Computed values

With TASK, we obtain for orthorhombic Al₅P₂AsSb₂ (Imm2) (at a pressure of 1.5 GPa) a conduction-band effective mass of 0.51 m₀.
Calculations on cubic HfPbO₃ with DFT (PBEsol) yield a conduction-band effective mass of 0.26 m₀.